Compound  Symmetry  Case  Functional  Result
Ca₄NBiTe  Cmcm  -  SOGGA11  electron effective mass 0.29 electron masses
AgAuSn₈  C222  -2% equibiaxial strain in (100)  HSE06  calculated band gap 0.0 eV
ZnYGaSn  Pmmm  -  PBEsol  bulk modulus 73 GPa
Ti₆Zn₂C  P4/mmm  -  PET-MAD-S 1.6 (machine-learned potential)  formation energy -0.4 eV per atom